compound & space group & case & theory & remark & effective mass of electrons [m_e] \\
\hline
Y$_3$ScO$_6$ & No. 146 & +1.6% uniaxial deformation along [0001] & r2SCAN+D3(BJ)-ATM & - & 1.70 \\
ordered Cs$_{0.5}$Na$_{0.5}$Br & No. 129 & -1.5% biaxial strain parallel to (001) & mTASK & - & 0.42 \\
BaAg$_2$ZrTeS$_2$Se & No. 1 & - & EV93 & doubtful & 0.87 \\
Au$_2$CdSiS$_3$Te & No. 8 & - & MVS & - & 0.45 \\